First-principles data

Calculations on CaSc2S4 (C2/m) (temperature: 300) with Boltzmann equation in r2SCAN yield a lattice thermal conductivity (κxx + κyy + κzz)/3 at 300 K (r2SCAN, BTE) of 4.51 W/mK, a lattice thermal conductivity along the least conductive direction at 300 K (r2SCAN) of 1.96 W/mK, a ratio of the largest to the smallest principal lattice thermal conductivity at 300 K calculated with r2SCAN of 3.5, a mean relative phonon linewidth at 300 K (r2SCAN) of 1.3 % and a proportion of κL due to wave-like phonon tunnelling at 300 K (Boltzmann equation, r2SCAN) of 6 %.
Calculations on rubidium lead trifluoride (RbPbF3) (R3c) with r2SCAN+rVV10 yield a mean atomic volume of 20 Å^3/atom.